{"formula": "NbW on amorphous HfO2", "xc": "r2SCAN meta-GGA", "remark": "a learned potential made the glass; this method failed a lab check: effective work function on HfO₂", "gate electrode EWF [eV]": 3.777}
{"formula": "largely disordered BeMo on amorphous HfO2 with 4.5 O/nm² between them", "xc": "r2SCAN meta-GGA", "remark": "a learned potential made the glass; this method failed its lab check", "gate electrode EWF [eV]": 4.022}